[HSE] RbSb₂Se₄ (space group P-1), (001) surface plane, 9.3 Å film: mean distance to the nearest neighbour = 2.661 Å, distance between the film's outermost nuclei = 7.914 Å, shortest distance between two atoms = 2.463 Å
[GGA-PBEsol] MnFeS3 (space group P21/m), (010) surface, 6.5 Å film (remark: doubtful): mean distance to the nearest neighbour = 2.131 Å, distance between the film's outermost nuclei = 5.543 Å, shortest distance between two atoms = 2.088 Å
[rev-vdW-DF2] SnZnSSe (space group R3m), sheet, 3 layers: mean distance to the nearest neighbour = 2.503 Å, height between the outermost atoms = 20.78 Å, mean spacing of the layers = 7.950 Å
[r²SCAN] TaB₂ (space group I4₁/amd), (100) surface plane, 9.5 Å film: mean distance to the nearest neighbour = 1.974 Å, distance between the film's outermost nuclei = 8.058 Å, shortest distance between two atoms = 1.757 Å
[HSE06+D3] Sb₂STe₂ (space group P2/m), two-dimensional (2D) nanosheet, 1 layer: mean distance to the nearest neighbour = 2.792 Å, height between the outermost atoms = 7.606 Å, lattice constant a = 4.121 Å, lattice constant b = 7.104 Å
[r²SCAN] Y4RuNi3 (space group P4/mmm), (110) surface, 11.8 Å film: mean distance to the nearest neighbour = 2.800 Å, distance between the film's outermost nuclei = 9.646 Å, shortest distance between two atoms = 2.690 Å
[r²SCAN] HfTi₂N (space group Cmmm), (100) surface plane, 6.8 Å film: mean distance to the nearest neighbour = 2.106 Å, distance between the film's outermost nuclei = 4.799 Å, shortest distance between two atoms = 2.047 Å
[HSE] cotunnite-type MnF₂, (001) surface plane, 6.9 Å film (remark: not the ground state): mean distance to the nearest neighbour = 2.062 Å, distance between the film's outermost nuclei = 6.238 Å, shortest distance between two atoms = 2.061 Å
[r²SCAN] TiPdAl (space group P6₃/mmc), (10-10) surface plane, 3.8 Å film: mean distance to the nearest neighbour = 2.560 Å, distance between the film's outermost nuclei = 2.598 Å, shortest distance between two atoms = 2.512 Å
[r²SCAN] Ti2V4W3 (space group P-3m1), (10-11) surface, 10.2 Å film (remark: doubtful): mean distance to the nearest neighbour = 2.569 Å, distance between the film's outermost nuclei = 9.646 Å, shortest distance between two atoms = 2.509 Å
[r2SCAN+D3(BJ)] Hf₃S₂SeTe₃ (space group R3), two-dimensional (2D) nanosheet, 1 layer: mean distance to the nearest neighbour = 2.668 Å, height between the outermost atoms = 3.320 Å, lattice constant a = 6.631 Å
[r²SCAN] ZrAgAl (space group P-6m2), (11-20) surface plane, 9.0 Å film: mean distance to the nearest neighbour = 2.734 Å, distance between the film's outermost nuclei = 6.940 Å, shortest distance between two atoms = 2.536 Å
[r²SCAN] Zr₂TiVC₄ (space group R3m), (11-20) surface plane, 6.3 Å film: mean distance to the nearest neighbour = 2.047 Å, distance between the film's outermost nuclei = 4.828 Å, shortest distance between two atoms = 1.896 Å
[GGA-PBEsol] LiCl, (110) slab, about 12 Å thick, with Cu for the outermost Li: mean distance to the nearest neighbour = 2.226 Å, height between the outermost atoms = 10.06 Å, distance from a replaced site to the nearest atom of the rest of the film = 2.075 Å
[r²SCAN] YZn₂Ga (space group P6₃/mmc), (10-10) surface plane, 7.4 Å film: mean distance to the nearest neighbour = 2.690 Å, distance between the film's outermost nuclei = 6.019 Å, shortest distance between two atoms = 2.633 Å
[GGA-PBEsol] Na3HoCl6 (space group P21/c), (010) surface, 3.6 Å film: mean distance to the nearest neighbour = 2.553 Å, distance between the film's outermost nuclei = 2.782 Å, shortest distance between two atoms = 2.508 Å
[GGA-PBEsol] BaUTe₄ (space group C2/m), (100) surface plane, 12.3 Å film: mean distance to the nearest neighbour = 3.055 Å, distance between the film's outermost nuclei = 10.04 Å, shortest distance between two atoms = 2.853 Å
[GGA-PBEsol] LaNi₂Zn₅, (010) slab, about 7 Å thick (on the ordered crystal's own axes), with Hg for the outermost Zn: mean distance to the nearest neighbour = 2.517 Å, height between the outermost atoms = 6.771 Å, distance from a replaced site to the nearest atom of the rest of the film = 2.614 Å
[r²SCAN] La₂Sb (space group Pnma), (001) surface plane, 21.0 Å film: mean distance to the nearest neighbour = 3.299 Å, distance between the film's outermost nuclei = 19.91 Å, shortest distance between two atoms = 3.156 Å
[r²SCAN] Y₅HfP₆ (space group C2/m), (010) surface plane, 5.9 Å film: mean distance to the nearest neighbour = 2.717 Å, distance between the film's outermost nuclei = 3.897 Å, shortest distance between two atoms = 2.700 Å
[r²SCAN] SrIrPdGa₂ (space group P4/nmm), (100) surface plane, 6.5 Å film: mean distance to the nearest neighbour = 2.612 Å, distance between the film's outermost nuclei = 4.572 Å, shortest distance between two atoms = 2.444 Å
[r²SCAN] scheelite-type BaWO4 (space group I41/a), (001) surface, 9.4 Å film: mean distance to the nearest neighbour = 1.947 Å, distance between the film's outermost nuclei = 8.135 Å, shortest distance between two atoms = 1.776 Å
[r²SCAN] LiNbIrAl (space group F-43m), (110) surface plane, 10.8 Å film: mean distance to the nearest neighbour = 2.580 Å, distance between the film's outermost nuclei = 11.07 Å, shortest distance between two atoms = 2.483 Å
[GGA-PBEsol] TlF, (010) slab, about 9 Å thick, with In for the outermost Tl: mean distance to the nearest neighbour = 2.333 Å, height between the outermost atoms = 5.999 Å, distance from a replaced site to the nearest atom of the rest of the film = 2.246 Å
[r²SCAN] Zr₂MoAu (space group P4/mmm), (110) surface plane, 7.2 Å film: mean distance to the nearest neighbour = 2.820 Å, distance between the film's outermost nuclei = 4.739 Å, shortest distance between two atoms = 2.738 Å
[HSE] FrCdI₃ (space group C2/m), (001) surface plane, 12.2 Å film: mean distance to the nearest neighbour = 3.024 Å, distance between the film's outermost nuclei = 9.340 Å, shortest distance between two atoms = 2.742 Å
[r²SCAN] half-Heusler TiNiSb, (110) surface plane, 8.3 Å film: mean distance to the nearest neighbour = 2.482 Å, distance between the film's outermost nuclei = 6.658 Å, shortest distance between two atoms = 2.377 Å
[r²SCAN] Y₄AsTe₃ (space group I4/mmm), (100) surface plane, 15.0 Å film: mean distance to the nearest neighbour = 2.929 Å, distance between the film's outermost nuclei = 12.82 Å, shortest distance between two atoms = 2.791 Å
[r²SCAN] BaPdSi₃ (space group I4mm), (100) surface plane, 6.6 Å film: mean distance to the nearest neighbour = 2.628 Å, distance between the film's outermost nuclei = 4.731 Å, shortest distance between two atoms = 2.375 Å
[r²SCAN] ZrAuIn (space group F-43m), (110) surface plane, 20.4 Å film: mean distance to the nearest neighbour = 2.779 Å, distance between the film's outermost nuclei = 18.30 Å, shortest distance between two atoms = 2.739 Å
[GGA-PBEsol] Sr₅MgIn₄, (110) slab, about 9 Å thick, with Hg for the outermost In: mean distance to the nearest neighbour = 3.364 Å, height between the outermost atoms = 5.706 Å, distance from a replaced site to the nearest atom of the rest of the film = 3.256 Å
[r²SCAN] YNbSn (space group P4/nmm), (100) surface, 10.4 Å film: mean distance to the nearest neighbour = 2.928 Å, distance between the film's outermost nuclei = 8.780 Å, shortest distance between two atoms = 2.839 Å